- SrRh6P4 [P-6m2]: DFT (r2SCAN) enthalpy of formation -0.86 eV/atom
- CdCaNa2F6 [P21/c, monoclinic]: DFT (r2SCAN) enthalpy of formation -3.15 eV/atom
- Tl2PbCl2F2 [I4/mmm]: r2SCAN+rVV10 enthalpy of formation -1.72 eV/atom
- C4H6ClCuN10 [P2/c, monoclinic]: r2SCAN+rVV10 enthalpy of formation 0.13 eV/atom
- Pt5Ba2Ge4 [Cmce, orthorhombic]: DFT (r2SCAN) enthalpy of formation -0.78 eV/atom
- Tl5FrCl6 [C2/m, monoclinic]: r2SCAN+rVV10 enthalpy of formation -1.34 eV/atom
- MgK2CsF5 [Immm, orthorhombic]: DFT (r2SCAN) enthalpy of formation -3.27 eV/atom
- PuCa2TlCl8 [P2/m, monoclinic]: r2SCAN+rVV10 enthalpy of formation -2.38 eV/atom
- Fe4ErBaO7 [C2, monoclinic]: r2SCAN+U enthalpy of formation -2.25 eV/atom
- Rh14MnMg [P4/mmm, tetragonal]: DFT (r2SCAN) enthalpy of formation -0.11 eV/atom
- Pt6Ni5V [Cmmm, orthorhombic]: DFT (r2SCAN) enthalpy of formation -0.26 eV/atom
- ordered KSn0.5Ge0.5Br3 [R3, rhombohedral]: r2SCAN+rVV10 enthalpy of formation -1.20 eV/atom
- Bi2SrBa2 [Ibam, orthorhombic]: r2SCAN+rVV10 enthalpy of formation -1.09 eV/atom
- VAg2BaSe3S [P1, triclinic]: r2SCAN+rVV10 enthalpy of formation -0.96 eV/atom
- Ta4HfBa3O15 [Pc, monoclinic]: DFT (r2SCAN) enthalpy of formation -3.36 eV/atom
- SnGa4In2 [Cmmm, orthorhombic]: DFT (r2SCAN) enthalpy of formation 0.13 eV/atom
- Cu2BaAs2 [P4/nmm, tetragonal]: DFT (r2SCAN) enthalpy of formation -0.60 eV/atom
- CuNd3SiS7 [P63, hexagonal]: DFT (r2SCAN) enthalpy of formation -1.81 eV/atom
- Tc2CdSrO8 [I-4, tetragonal]: DFT (r2SCAN) enthalpy of formation -1.85 eV/atom
- Ru2V2Ge [R-3m, rhombohedral]: DFT (r2SCAN) enthalpy of formation -0.41 eV/atom
- AgB12H12 [P-1, triclinic]: r2SCAN+rVV10 enthalpy of formation -0.08 eV/atom
- LiScI4O12 [P-1, triclinic]: r2SCAN+rVV10 enthalpy of formation -1.06 eV/atom
- Sn4RuCa [I4/mcm, tetragonal]: DFT (r2SCAN) enthalpy of formation -0.30 eV/atom
- Ca2Pd2ZnAl [Ibam]: DFT (r2SCAN) enthalpy of formation -0.65 eV/atom
- CrMn2Tl3Te6 [C2/m, monoclinic]: r2SCAN+rVV10 enthalpy of formation -0.43 eV/atom
- AuHf3CN [P-3m1, trigonal]: DFT (r2SCAN) enthalpy of formation -1.16 eV/atom
- Ir3Ta2Ti [Cmmm, orthorhombic]: DFT (r2SCAN) enthalpy of formation -0.73 eV/atom
- RhNiCaAs2 [P4/nmm, tetragonal]: DFT (r2SCAN) enthalpy of formation -0.82 eV/atom
- ZnZrMg2 [Pmma, orthorhombic]: DFT (r2SCAN) enthalpy of formation -0.09 eV/atom
- C8H20Br4N2Pb [P21/c, monoclinic]: r2SCAN+rVV10 enthalpy of formation -0.36 eV/atom
- AgPtSrBa [Amm2, orthorhombic]: DFT (r2SCAN) enthalpy of formation -0.57 eV/atom
- Sc5As2Se2 [Cmce, orthorhombic]: DFT (r2SCAN) enthalpy of formation -1.44 eV/atom